Computed values

With Boltzmann equation in PET-MAD, on a structure that the potential relaxed and DFT didn't, we obtain for CuGeAsTe (Pca21) (temperature: 300) a mode-averaged relative phonon linewidth ⟨Γ/ω⟩ (MLFF + BTE, 300 K) of 1.15 %, a fractional contribution of the wave-like channel to κ_ph at room temperature from the BTE using a machine-learning potential (MLP) of 1.65 %, a 4ph share of the total scattering rate of heat-carrying phonons at room temperature (phonon BTE with an ML potential) of 11.3 % and a phonon mean free path at 50% cumulative lattice thermal conductivity at room temperature (BTE, machine-learning potential) of 77.3 nm.
Calculations on monoclinic Gd2Mo3O12 (temperature: 300) with Boltzmann equation in PET-OMat, on a structure that the potential relaxed and DFT didn't yield a mode-averaged relative phonon linewidth ⟨Γ/ω⟩ (MLFF + BTE, 300 K) of 2.68 %, a fractional contribution of the wave-like channel to κ_ph at room temperature from the BTE using a machine-learning potential (MLP) of 19.20 %, a 4ph share of the total scattering rate of heat-carrying phonons at room temperature (phonon BTE with an ML potential) of 5.1 % and a phonon mean free path at 50% cumulative lattice thermal conductivity at room temperature (BTE, machine-learning potential) of 18.3 nm.
With Boltzmann equation in PET-OMat, on a structure that the potential relaxed and DFT didn't, we obtain for LiNiVO4 (P4122) (temperature: 300) a mode-averaged relative phonon linewidth ⟨Γ/ω⟩ (MLFF + BTE, 300 K) of 3.45 %, a fractional contribution of the wave-like channel to κ_ph at room temperature from the BTE using a machine-learning potential (MLP) of 14.34 %, a 4ph share of the total scattering rate of heat-carrying phonons at room temperature (phonon BTE with an ML potential) of 5.3 % and a phonon mean free path at 50% cumulative lattice thermal conductivity at room temperature (BTE, machine-learning potential) of 19.6 nm.
Calculations on In3CrO6 (Ia-3) (temperature: 300) with Boltzmann equation in PET-OMat, on a structure that the potential relaxed and DFT didn't yield a mode-averaged relative phonon linewidth ⟨Γ/ω⟩ (MLFF + BTE, 300 K) of 1.32 %, a fractional contribution of the wave-like channel to κ_ph at room temperature from the BTE using a machine-learning potential (MLP) of 5.12 %, a 4ph share of the total scattering rate of heat-carrying phonons at room temperature (phonon BTE with an ML potential) of 2.2 % and a phonon mean free path at 50% cumulative lattice thermal conductivity at room temperature (BTE, machine-learning potential) of 138.4 nm.
With Boltzmann equation in PET-OMat, on a structure that the potential relaxed and DFT didn't, we obtain for A-site-ordered perovskite SrCu3Sn4O12 (temperature: 300) a mode-averaged relative phonon linewidth ⟨Γ/ω⟩ (MLFF + BTE, 300 K) of 1.38 % and a 4ph share of the total scattering rate of heat-carrying phonons at room temperature (phonon BTE with an ML potential) of 6.8 %.
With Boltzmann equation in PET-OMat, on a structure that the potential relaxed and DFT didn't, we obtain for MgV3O7 (Pnma) (temperature: 300, grain: 20) a mode-averaged relative phonon linewidth ⟨Γ/ω⟩ (MLFF + BTE, 300 K) of 2.18 %, a fractional contribution of the wave-like channel to κ_ph at room temperature from the BTE using a machine-learning potential (MLP) of 14.42 %, a 4ph share of the total scattering rate of heat-carrying phonons at room temperature (phonon BTE with an ML potential) of 10.8 % and a phonon mean free path at 50% cumulative lattice thermal conductivity at room temperature (BTE, machine-learning potential) of 16.1 nm.
With Boltzmann equation in PET-OMat, on a structure that the potential relaxed and DFT didn't, we obtain for CaV2(AsO4)2F2 (C2) (temperature: 300) a mode-averaged relative phonon linewidth ⟨Γ/ω⟩ (MLFF + BTE, 300 K) of 3.04 %, a fractional contribution of the wave-like channel to κ_ph at room temperature from the BTE using a machine-learning potential (MLP) of 20.20 %, a 4ph share of the total scattering rate of heat-carrying phonons at room temperature (phonon BTE with an ML potential) of 12.9 % and a phonon mean free path at 50% cumulative lattice thermal conductivity at room temperature (BTE, machine-learning potential) of 9.0 nm.
Calculations on LaCuOSe (P4/nmm) (temperature: 300, grain: 20) with Boltzmann equation in PET-MAD, on a structure that the potential relaxed and DFT didn't yield a mode-averaged relative phonon linewidth ⟨Γ/ω⟩ (MLFF + BTE, 300 K) of 10.89 %.
Calculations on V3Si2O8 (P21/c) (temperature: 300, grain: 20) with Boltzmann equation in PET-OMat, on a structure that the potential relaxed and DFT didn't yield a mode-averaged relative phonon linewidth ⟨Γ/ω⟩ (MLFF + BTE, 300 K) of 1.00 %, a fractional contribution of the wave-like channel to κ_ph at room temperature from the BTE using a machine-learning potential (MLP) of 3.00 %, a 4ph share of the total scattering rate of heat-carrying phonons at room temperature (phonon BTE with an ML potential) of 3.0 % and a phonon mean free path at 50% cumulative lattice thermal conductivity at room temperature (BTE, machine-learning potential) of 55.4 nm.
Calculations on SnVO4 (Cmmm) (temperature: 300) with Boltzmann equation in PET-OMat, on a structure that the potential relaxed and DFT didn't yield a mode-averaged relative phonon linewidth ⟨Γ/ω⟩ (MLFF + BTE, 300 K) of 1.57 %, a fractional contribution of the wave-like channel to κ_ph at room temperature from the BTE using a machine-learning potential (MLP) of 1.67 %, a 4ph share of the total scattering rate of heat-carrying phonons at room temperature (phonon BTE with an ML potential) of 4.3 % and a phonon mean free path at 50% cumulative lattice thermal conductivity at room temperature (BTE, machine-learning potential) of 46.0 nm.
Calculations on α-MnMoO4 (C2/m) (temperature: 300) with Boltzmann equation in PET-OMat, on a structure that the potential relaxed and DFT didn't yield a mode-averaged relative phonon linewidth ⟨Γ/ω⟩ (MLFF + BTE, 300 K) of 8.00 %.
With Boltzmann equation in PET-OMat, on a structure that the potential relaxed and DFT didn't, we obtain for V3MoO6 (R3) (temperature: 300) a mode-averaged relative phonon linewidth ⟨Γ/ω⟩ (MLFF + BTE, 300 K) of 1.27 %, a fractional contribution of the wave-like channel to κ_ph at room temperature from the BTE using a machine-learning potential (MLP) of 2.90 %, a 4ph share of the total scattering rate of heat-carrying phonons at room temperature (phonon BTE with an ML potential) of 2.9 % and a phonon mean free path at 50% cumulative lattice thermal conductivity at room temperature (BTE, machine-learning potential) of 35.1 nm.
Calculations on HgFe2O4 (Fd-3m) (temperature: 300) with Boltzmann equation in PET-OMat, on a structure that the potential relaxed and DFT didn't yield a mode-averaged relative phonon linewidth ⟨Γ/ω⟩ (MLFF + BTE, 300 K) of 3.38 %, a fractional contribution of the wave-like channel to κ_ph at room temperature from the BTE using a machine-learning potential (MLP) of 12.92 %, a 4ph share of the total scattering rate of heat-carrying phonons at room temperature (phonon BTE with an ML potential) of 8.5 % and a phonon mean free path at 50% cumulative lattice thermal conductivity at room temperature (BTE, machine-learning potential) of 6.2 nm.
With Boltzmann equation in PET-MAD, on a structure that the potential relaxed and DFT didn't, we obtain for Y2GaP (Cmcm) (temperature: 300) a mode-averaged relative phonon linewidth ⟨Γ/ω⟩ (MLFF + BTE, 300 K) of 0.90 %, a fractional contribution of the wave-like channel to κ_ph at room temperature from the BTE using a machine-learning potential (MLP) of 1.00 %, a 4ph share of the total scattering rate of heat-carrying phonons at room temperature (phonon BTE with an ML potential) of 10.0 % and a phonon mean free path at 50% cumulative lattice thermal conductivity at room temperature (BTE, machine-learning potential) of 34.2 nm.
With Boltzmann equation in PET-OMat, on a structure that the potential relaxed and DFT didn't, we obtain for Mo3Se3Br (R-3) (temperature: 300) a mode-averaged relative phonon linewidth ⟨Γ/ω⟩ (MLFF + BTE, 300 K) of 1.20 %, a fractional contribution of the wave-like channel to κ_ph at room temperature from the BTE using a machine-learning potential (MLP) of 2.29 %, a 4ph share of the total scattering rate of heat-carrying phonons at room temperature (phonon BTE with an ML potential) of 5.9 % and a phonon mean free path at 50% cumulative lattice thermal conductivity at room temperature (BTE, machine-learning potential) of 61.1 nm.
Calculations on SrCd3O4 (Cmmm) (temperature: 300) with Boltzmann equation in PET-MAD, on a structure that the potential relaxed and DFT didn't yield a mode-averaged relative phonon linewidth ⟨Γ/ω⟩ (MLFF + BTE, 300 K) of 8.81 %.
Calculations on CuTiO3 (P-1) (temperature: 300) with Boltzmann equation in PET-OMat, on a structure that the potential relaxed and DFT didn't yield a mode-averaged relative phonon linewidth ⟨Γ/ω⟩ (MLFF + BTE, 300 K) of 3.31 %, a fractional contribution of the wave-like channel to κ_ph at room temperature from the BTE using a machine-learning potential (MLP) of 6.30 %, a 4ph share of the total scattering rate of heat-carrying phonons at room temperature (phonon BTE with an ML potential) of 6.4 % and a phonon mean free path at 50% cumulative lattice thermal conductivity at room temperature (BTE, machine-learning potential) of 43.7 nm.
Calculations on Gd3ScO6 (R-3) (temperature: 300) with Boltzmann equation in PET-OMat, on a structure that the potential relaxed and DFT didn't yield a mode-averaged relative phonon linewidth ⟨Γ/ω⟩ (MLFF + BTE, 300 K) of 2.12 %, a fractional contribution of the wave-like channel to κ_ph at room temperature from the BTE using a machine-learning potential (MLP) of 5.75 %, a 4ph share of the total scattering rate of heat-carrying phonons at room temperature (phonon BTE with an ML potential) of 2.7 % and a phonon mean free path at 50% cumulative lattice thermal conductivity at room temperature (BTE, machine-learning potential) of 82.3 nm.
With Boltzmann equation in PET-MAD, on a structure that the potential relaxed and DFT didn't, we obtain for Y2NS (R-3m) (temperature: 300) a mode-averaged relative phonon linewidth ⟨Γ/ω⟩ (MLFF + BTE, 300 K) of 0.95 %, a fractional contribution of the wave-like channel to κ_ph at room temperature from the BTE using a machine-learning potential (MLP) of 0.65 %, a 4ph share of the total scattering rate of heat-carrying phonons at room temperature (phonon BTE with an ML potential) of 7.9 % and a phonon mean free path at 50% cumulative lattice thermal conductivity at room temperature (BTE, machine-learning potential) of 41.5 nm.
Calculations on CrP2O7 (P21) (temperature: 300) with Boltzmann equation in PET-OMat, on a structure that the potential relaxed and DFT didn't yield a mode-averaged relative phonon linewidth ⟨Γ/ω⟩ (MLFF + BTE, 300 K) of 2.00 %, a fractional contribution of the wave-like channel to κ_ph at room temperature from the BTE using a machine-learning potential (MLP) of 10.83 %, a 4ph share of the total scattering rate of heat-carrying phonons at room temperature (phonon BTE with an ML potential) of 18.4 % and a phonon mean free path at 50% cumulative lattice thermal conductivity at room temperature (BTE, machine-learning potential) of 12.5 nm.
With Boltzmann equation in PET-OMat, on a structure that the potential relaxed and DFT didn't, we obtain for Gd2ZrO5 (Cmcm) (temperature: 300) a mode-averaged relative phonon linewidth ⟨Γ/ω⟩ (MLFF + BTE, 300 K) of 2.34 %, a fractional contribution of the wave-like channel to κ_ph at room temperature from the BTE using a machine-learning potential (MLP) of 4.65 %, a 4ph share of the total scattering rate of heat-carrying phonons at room temperature (phonon BTE with an ML potential) of 4.9 % and a phonon mean free path at 50% cumulative lattice thermal conductivity at room temperature (BTE, machine-learning potential) of 51.2 nm.
With Boltzmann equation in PET-OMAD, on a structure that the potential relaxed and DFT didn't, we obtain for rock-salt PbSe (Fm-3m) (temperature: 300) a mode-averaged relative phonon linewidth ⟨Γ/ω⟩ (MLFF + BTE, 300 K) of 12.68 %.
Calculations on Hg3Te2Se (Imm2) (temperature: 300) with Boltzmann equation in PET-MAD, on a structure that the potential relaxed and DFT didn't yield a mode-averaged relative phonon linewidth ⟨Γ/ω⟩ (MLFF + BTE, 300 K) of 7.57 %, a fractional contribution of the wave-like channel to κ_ph at room temperature from the BTE using a machine-learning potential (MLP) of 10.18 %, a 4ph share of the total scattering rate of heat-carrying phonons at room temperature (phonon BTE with an ML potential) of 55.5 % and a phonon mean free path at 50% cumulative lattice thermal conductivity at room temperature (BTE, machine-learning potential) of 42.3 nm.
With Boltzmann equation in PET-OMat, on a structure that the potential relaxed and DFT didn't, we obtain for SrMgCrF7 (P21/c) (temperature: 300) a mode-averaged relative phonon linewidth ⟨Γ/ω⟩ (MLFF + BTE, 300 K) of 6.00 %, a fractional contribution of the wave-like channel to κ_ph at room temperature from the BTE using a machine-learning potential (MLP) of 58.00 %, a 4ph share of the total scattering rate of heat-carrying phonons at room temperature (phonon BTE with an ML potential) of 11.0 % and a phonon mean free path at 50% cumulative lattice thermal conductivity at room temperature (BTE, machine-learning potential) of 1.0 nm.